Task: estimate the GFN1-xTB (tight binding) result for In₅N₄P [R3m, No. 160] (-2.25% strain along the [0001] axis, no transverse cell relaxation).
Answer: energy difference ΔE with respect to the unstrained lattice 3.510 meV atom⁻¹ and uniaxial stress σ (positive in tension) -2.750 GPa